{"compound": "Mn3MoO6", "space_group": "R-3", "method": "r²SCAN", "max. atomic moment [μB]": 3.94, "saturation magnetization [T]": 0.00, "energy advantage of parallel spin alignment over the best alternative arrangement [meV per magnetic atom]": -32}
{"compound": "CoMo2As3", "space_group": "No. 62", "method": "r2SCAN+rVV10", "max. atomic moment [μB]": 1.23, "energy advantage of parallel spin alignment over the best alternative arrangement [meV per magnetic atom]": -43}